Computed values

HSE06 gives Cu<sub>3</sub>AlGa<sub>2</sub>Te<sub>6</sub> (Cm) (Cm ordered phase, 40% dissimilar pairs) (remark: doubtful: it includes the strain energy of another functional's geometry) a ΔE relative to the P31m configuration of -15.55 meV atom⁻¹.